| formula | space group | functional | ΔH$_{f}$ [eV/atom] |
|---|---|---|---|
| Al$_{3}$AuAg$_{2}$Zr$_{3}$ | #189 | LDA | -0.40 |
| Cu$_{2}$Ni | #12 | r2SCAN | 0.05 |